Calculated properties

F on N's site next to Zn on Ga's site in wurtzite GaN in P63mc (charge +1, Cs symmetry) was studied in PBEsol at r²SCAN's lattice, where its mean distance from F to 3 Ga neighbours (for the defect's F) equals 2.139 Å.